DFT results

Task: estimate the HSE06 hybrid DFT result for Sr3Ca4Sn4 [#71].
Answer: calculated direct gap Eg^dir 0.31 eV, calculated electronic band gap Eg with SOC included 0.28 eV and calculated direct gap Eg,dir with spin-orbit coupling included 0.28 eV

Task: estimate the r2SCAN+rVV10 result for C11H15Cl2NO2 [#4].
Answer: calculated direct gap Eg^dir 4.35 eV

Q: What does HSE06 hybrid DFT give for MnF3 [P321]?
A: The calculated direct gap Eg^dir is 2.59 eV.

Q: What does HSE06 hybrid DFT give for ordered CdSe0.5S0.5 [#122]?
A: The calculated direct gap Eg^dir is 1.79 eV and the calculated electronic band gap Eg with SOC included is 1.73 eV.

Task: estimate the HSE06 hybrid DFT result for MgCuP [#186].
Answer: calculated direct gap Eg^dir 1.21 eV and calculated electronic band gap Eg with SOC included 0.98 eV

Q: What does HSE06 hybrid DFT give for Ba3PtO6 [#12]?
A: The calculated direct gap Eg^dir is 0.49 eV.

Q: What does HSE06 hybrid DFT give for Nd2MoO4(SeO3)2 [#2] (remark: 4f levels left out)?
A: The calculated direct gap Eg^dir is 4.56 eV.

Task: estimate the GW (G0W0@r2SCAN) result for ordered Mg0.4Cd0.6Se [#119].
Answer: calculated direct gap Eg^dir 2.69 eV, Z factor at the valence band edge 0.78, QP weight at the CBM 0.81, calculated electronic band gap Eg with SOC included 2.58 eV and calculated direct gap Eg,dir with spin-orbit coupling included 2.58 eV

Q: What does HSE06 hybrid DFT give for SrAg2CoF8 [#1]?
A: The calculated direct gap Eg^dir is 2.17 eV.

Q: What does HSE06 hybrid DFT give for TiP4O12 [#60]?
A: The calculated direct gap Eg^dir is 4.63 eV and the calculated electronic band gap Eg with SOC included is 4.61 eV.

Task: estimate the r2SCAN meta-GGA result for KPH2S4 [#23].
Answer: calculated direct gap Eg^dir 3.08 eV

Q: What does r2SCAN meta-GGA give for NaCuZnF6 [#163]?
A: The calculated direct gap Eg^dir is 1.93 eV.

Task: estimate the r2SCAN meta-GGA result for RbEr(SeO3)Cl2 [P21/c] (remark: 4f levels left out).
Answer: calculated direct gap Eg^dir 5.00 eV

Q: What does HSE06 hybrid DFT give for ZnGaAlS4 [#82]?
A: The calculated direct gap Eg^dir is 4.08 eV and the calculated electronic band gap Eg with SOC included is 4.06 eV.

Task: estimate the HSE06 hybrid DFT result for Lu3IrO7 [P21/m].
Answer: calculated direct gap Eg^dir 1.84 eV

Task: estimate the HSE06 hybrid DFT result for C16H22N8O [#5].
Answer: calculated direct gap Eg^dir 4.16 eV and calculated electronic band gap Eg with SOC included 4.08 eV